compound  symmetry  case  theory  remark  result
Mg3SeTe2  I-4m2  -  DFT-LDA  -  VRH shear modulus G 13.43 GPa; polycrystalline Young's modulus (Hill) 36.57 GPa; c11 67.69 GPa; c12 28.17 GPa; c13 38.16 GPa
SnGeSe2  C2/m  -1% uniaxial strain along [0001]  TM  -  ΔE vs. the undeformed cell 0.382 meV atom⁻¹; applied uniaxial stress (σ > 0 for tension) -0.584 GPa
cesium vanadium chloride (CsVCl6)  R-3m  -  r²SCAN  -  average volume per atom 30.3 A^3/atom
BaCaBiBr  R-3m  -4.5% uniaxial strain along [1-100], other dimensions held  r²SCAN  doubtful  electron effective mass m* 0.69 mₑ